Cu2HgSiTe3Se in Cm by HSE06 => computed energy band gap 0.8 eV
Ag2InBS4 in I-4 by r²SCAN => computed energy band gap 1.5 eV
ZnBeSe2 in I-42d by an optimally tuned hybrid with spin-orbit coupling => computed energy band gap 4.0 eV
K3BrCl2 in Immm by HSE06 => computed energy band gap 6.0 eV
Cu2MgSiSe4 in Pmn21 by HSE06 => computed energy band gap 2.1 eV
K5AsS4Br2 in Amm2 by HSE06 => computed energy band gap 3.4 eV
Ca3CdO4 in Pmmn by HSE06 => computed energy band gap 3.2 eV
1T-GeTe2 in P-3m1 by HSE06 => computed energy band gap 0.0 eV [experiment: GeTe2 (phase not stated): optical gap 0.84 eV (film, annealed at 60 °C, partly crystallised, Tauc plot)]
ScInO3 in R-3 by G0W0 with spin-orbit coupling => computed energy band gap 5.3 eV
Ag2CdSnTe4 in I-4 by HSE06 => computed energy band gap 0.8 eV
FeAlSi in I4mm by r²SCAN => computed energy band gap 0.0 eV
MgGa2SiN4 in I-42m by DD-r2SCANH with spin-orbit coupling => computed energy band gap 5.0 eV